DFT results

## Ge at the coincidence interface of Cu(111) with N-terminated WC-type TaN(0001), most stable site, one solute atom per 0.66 nm², matched at 4:3 surface cells, rotated by 30°, TaN strained by -0.6% and -0.6%
DFT-r2SCAN results
remark: an idealized interface, with no sites tried inside the TaN
shortest Ge-N distance from the solute: 1.87 Å
shortest Ge-Cu distance from the solute: 2.44 Å
Bader charge of solute Ge: 0.45 e
Voronoi volume of the Ge solute: 10.7 Å3